Calculated properties

| Compound | Case | Functional | Remark | Result |
|---|---|---|---|---|
| clean Si(100)-p(2×2) surface with asymmetric dimers | surface Si atom (bonded to 3 Si, and to S of the adsorbate; 0.5 Å below the adsorbate-free surface's top heavy atom) beside intact adsorbed EtSH, θ = 0.85 nm⁻² | r2SCAN on r2SCAN+rVV10 geometries | at best metastable, as a reacted form is lower | atoms-in-molecules (AIM) charge on Si in the ground state 0.06 e; net Bader charge of the core-ionized silicon atom, core-hole charge included -0.78 e |
| Sb-substituted 3C-SiC (F-43m) at a doping level of 1.8×10²¹ atoms/cm³ (3.7% of Si lattice positions) | periodic dopant array, charge state q = 0, cell fixed to the undoped r2SCAN lattice, local symmetry -43m | r²SCAN | not checked against measurements | average first-shell distance around antimony 2.052 Å; distance of Sb from the ideal lattice position 0.00 Å; mean undoped-host bond length at the substitution site 1.887 Å |
| glassy InGaZnO4 | 11 O atoms (those within 4 Å of the defect) at interstitial H (charge -1; as H on metal; nearest metals Ga at 1.6 Å, Zn at 2.9 Å, Ga at 3.2 Å, In at 3.2 Å and Ga at 3.3 Å) | r²SCAN | not checked against measurements; a learned potential made the glass; usually not the lowest form at this charge; without the cell's charged background, about 0.2 eV higher per unit of positive charge | mean O 1s ΔBE (initial state, same atoms, defective minus defect-free) -0.11 eV |
| bare Ru(0001) surface | tris(tert-butoxy)(hydroxy)silane adsorbed, in-plane cell area 1.01 nm² | optB88-vdW//r2SCAN+rVV10 | not checked against measurements; crowded by its periodic images | adsorption energy for molecular (undissociated) adsorption, negative if favorable -1.70 eV |